## calcium(100) (Fm-3m)/calcium sulfide (100) (Fm-3m) interface, fit 2
r2SCAN+rVV10 results
shortest interatomic distance across the interface: 2.78 Å
interface dipole potential step ΔV: 0.740 eV